compound & space group & method & ρλ along the worst axis [×10⁻¹⁶ Ω m²] & charge-current spin polarization P$_j$ [%] \\
\hline
Ni5Rh6Pt & Cmmm & r2SCAN & 6.72 & 1 \\